A neutral antimony antisite on the tellurium site (next to 3 Ga) in Ga1 Ge2 Sb1 Te5 (No. 156) (supercell size: 36 atoms) was studied in rVV10, where its density of states within about 0.4 eV of the Fermi level equals 0.261 states/eV per atom.
A neutral iridium vacancy in Cu3Au-type HfIr₃ (32-atom supercell, Hf-rich conditions) was studied in PBEsol, where its formation energy equals 2.07 eV.